compound, case, theory, "d(O_ads–Ru_surf), shortest [angstrom]"
O* on EtCp-precovered Ru(10-15) (1.8 EtCp/nm²), 1.69 nm² cell, rev-vdW-DF2, 1.90